Simulation summary

According to r2SCAN with semicore states, an O atom (bonded to 1 In, 2 Ga and 1 Zn at 1.91 to 2.20 Å) in InGaZnO4 (amorphous, quench rate = 270 K/ps) (sample 1, generated by quenching, no defect introduced) (remark: such values missed their lab check; a learned potential made the glass) has a ¹⁷O quadrupole coupling constant (C_Q) of 0.97 MHz.